First-principles data

compound & symmetry & method & D(E) averaged from about 0.2 eV below to about 0.2 eV above E_F [states/eV per atom] & average Fermi velocity [10⁵ m/s] \\
\hline
rock-salt vanadium carbide & Fm-3m, #225 & LDA & 0.534 & 4.878 \\